{"formula": "Ca2GeS4", "sg": "P2_1", "case": "N incorporated on the S sublattice (N_S) (site 3 of 4), 1 in every 16 substituted", "xc": "r²SCAN", "energy of substitution [eV]": 3.1}
{"formula": "LiNiH3", "sg": "Pm-3m", "case": "O substituting for H, 1 in 24", "xc": "GGA-PBEsol", "average DOS within approximately ±0.4 eV of the Fermi level [states/eV per atom]": 0.161}
{"formula": "Ta2NbW5", "sg": "I4/mmm", "case": "(100)-oriented surface, 4.5 Å thick film", "xc": "GGA-PBEsol", "average DOS within approximately ±0.2 eV of the Fermi level [states/eV per atom]": 1.261}
{"formula": "PtSbAs", "sg": "P21/c", "case": "(001) surface, 9.4 Å film", "xc": "r²SCAN", "nearest-neighbor distance averaged over all atoms [Å]": 2.500, "vertical distance between the film's topmost and bottommost nuclei [Å]": 7.511, "separation of the closest pair of atoms [Å]": 2.414}